First-principles data

O₂ on β-Si₃N₄(0001) with 6.0 Si-H and 6.0 NH per nm², coverage 0.67 × 10¹⁴ cm⁻², molecular state
functional: r2SCAN+rVV10
remark: at best metastable, as a reacted form is lower in r2SCAN+rVV10; a bond of the surface opens
length of the shortest adsorbate-to-surface O-Si bond: 1.67 Å
d_min(H···O) for N-H···O hydrogen bonds donated by the surface: 2.03 Å
largest-magnitude change in O-O bond length on adsorption (signed): 0.338 Å

SiI₂OCH₃ adsorbed on O-precovered (11.7 nm⁻²) Si-terminated NbSi₂(101̄2), surface cell area 1.53 nm²
functional: rev-vdW-DF2
remark: the surface itself rearranges; the layer rearranges into a lower form than its reference; may include a further rebuilding of the surface
d(O_ads–Si_surf), shortest: 1.85 Å
d(Si_ads–Nb_surf), shortest: 2.58 Å
shortest Si-Si bond length at the adsorbate/surface interface: 2.63 Å
d(I_ads–Si_surf), shortest: 2.73 Å
r_max(C–H), adsorbate-internal bonds: 1.10 Å
C-O bond length of the adsorbed species: 1.46 Å